DFT results

LiLuO2 [I41/amd], +1.5% biaxial strain in the (110) plane / DFT (r2SCAN) / hole mass (harmonic mean over directions) 1.010 m_e / energy relative to the unstrained cell 3.021 meV/atom / mean in-plane stress, positive in tension 3.224 GPa
Tl3SbBr6 [Fm-3m] / LDA (VWN) / hole mass (harmonic mean over directions) 0.083 m_e
monoclinic CaK$_{2}$I$_{4}$ [C2/m], using the CaTl$_{2}$I$_{4}$ cell parameters / hybrid DFT (HSE06) (remark: doubtful) / hole mass (harmonic mean over directions) 1.163 m_e
trigonal InAl$_{3}$SbAs$_{3}$ [P3m1], (0001) in-plane biaxial strain of +2% / DFT (r2SCAN) / hole mass (harmonic mean over directions) 0.235 m_e / energy relative to the unstrained cell 8.956 meV/atom / mean in-plane stress, positive in tension 2.704 GPa
monoclinic C$_{7}$H$_{4}$NiO$_{2}$S$_{7}$ [C2/c], at p = 4 GPa / TASK / hole mass (harmonic mean over directions) 3.238 m_e
monoclinic bismuth selenide [P2$_{1}$/m] / DFT-PBEsol / hole mass (harmonic mean over directions) 0.605 m_e / median energy of the optical transitions 2.632 eV; vs measured: Bi2Se3 (R-3m): hole mass 0.12 m_e
monoclinic C$_{6}$H$_{8}$N$_{2}$O$_{2}$ [P2$_{1}$/c] / r2SCAN+rVV10 / hole mass (harmonic mean over directions) 2.641 m_e
LiHg2InSe2S2 [P-4] / mBEEF / hole mass (harmonic mean over directions) 0.387 m_e
tetragonal La$_{2}$Hf$_{2}$O$_{5}$Se$_{2}$ [I4/mmm], (001) in-plane biaxial strain of -0.75% / DFT-PBEsol / hole mass (harmonic mean over directions) 0.523 m_e / energy relative to the unstrained cell 1.472 meV/atom / mean in-plane stress, positive in tension -1.647 GPa
orthorhombic tantalum pentoxide [Pbam], +2% strain applied along the [100] axis / DFT (r2SCAN) (remark: doubtful) / hole mass (harmonic mean over directions) 5.026 m_e
tetragonal Sr$_{2}$Y$_{2}$O$_{5}$ [P4/mmm] / DFT (LDA) (remark: doubtful) / hole mass (harmonic mean over directions) 1.265 m_e
triclinic BeAu$_{2}$SiTeSe$_{3}$ [P1] / DFT-PBEsol / hole mass (harmonic mean over directions) 0.249 m_e
orthorhombic GaAl$_{2}$N$_{3}$ [Imm2] / LDA+SOC (remark: doubtful) / hole mass (harmonic mean over directions) 0.588 m_e
orthorhombic PbMg$_{2}$Se$_{2}$Te [Immm], +0.75% strain applied along the [001] axis / DFT-PBEsol / hole mass (harmonic mean over directions) 0.133 m_e / energy relative to the unstrained cell 0.357 meV/atom / uniaxial stress, positive in tension 0.615 GPa
rhombohedral Ba$_{4}$SrTe$_{5}$ [R$\bar{3}$m] / DFT-PBEsol / hole mass (harmonic mean over directions) 0.360 m_e
trigonal CsInCdCl$_{6}$ [P312] / DFT (r2SCAN) (remark: doubtful) / hole mass (harmonic mean over directions) 8.592 m_e
cubic Rb$_{2}$MgCdF$_{6}$ [Fm$\bar{3}$m], (001) in-plane biaxial strain of -1% / HLE16 (remark: doubtful) / hole mass (harmonic mean over directions) 4.588 m_e
monoclinic Cd$_{2}$Al$_{3}$GaS$_{8}$ [C2] / DFT-PBEsol (remark: doubtful) / hole mass (harmonic mean over directions) 0.695 m_e
monoclinic C$_{7}$H$_{7}$NO$_{2}$S$_{4}$ [P2$_{1}$/c], at p = 3 GPa / HSE06+D3 (remark: doubtful) / hole mass (harmonic mean over directions) 4.307 m_e
phenanthrene (C$_{14}$H$_{10}$), at p = 2 GPa / non-SCC DFTB+LJ (tight binding) (remark: doubtful) / hole mass (harmonic mean over directions) 5.557 m_e
3R-copper indium oxide, +2.25% shear, axes [0001] and [11$\bar{2}$0] / DFT (r2SCAN) (remark: doubtful) / hole mass (harmonic mean over directions) 3.153 m_e
Na2LaYSe4 [P2/m] / DFT-PBEsol / hole mass (harmonic mean over directions) 0.508 m_e
H4PbAsCl3 [R3] / DFT (r2SCAN) / hole mass (harmonic mean over directions) 0.225 m_e
monoclinic C$_{38}$H$_{22}$ [P2$_{1}$/c], at p = 1 GPa / rVV10 (remark: doubtful: two programs disagree under rVV10) / hole mass (harmonic mean over directions) 2.665 m_e